compound, case, theory, remark, C_Q(⁶⁷Zn) [MHz]
amorphous gallium-zinc oxide (1:5 Ga:Zn), "Zn atom (bonded to 4 O at 1.90 to 2.12 Å), defect-free, quenched sample 5", HSE06 on r2SCAN geometries, such values missed their lab check; a learned potential made the glass, 24.5